{"compound": "hexagonal KCoCl3", "space_group": "P6_3/mmc", "system": "(10-10) face, 17.7 Å slab", "method": "HSE", "mean NN distance [Å]": 2.627, "separation of the film's two opposite outermost atomic planes [Å]": 15.96, "smallest interatomic separation [Å]": 2.425}
{"compound": "CuAl2-type Ta2Ni", "space_group": "I4/mcm", "system": "Pt_Ni, 1-in-8 replacement", "method": "r²SCAN", "D(E) averaged from about 0.4 eV below to about 0.4 eV above EF [states/eV per atom]": 0.827}
{"compound": "monoclinic MnZnF4", "space_group": "P2_1/c", "method": "PBEsol+SOC", "remark": "not the ground state", "total magnetic moment per atom [Bohr magnetons per atom]": 0.83}
{"compound": "rhombohedral CoPtNiSi3", "space_group": "R3m", "system": "(11-20) face, 7.4 Å slab", "method": "r2SCAN+rVV10", "remark": "doubtful: the cells may differ in a second way, such as a distortion that only some of them made, so their differences needn't come from the stated change", "D(E) averaged from about 0.2 eV below to about 0.2 eV above EF [states/eV per atom]": 0.502}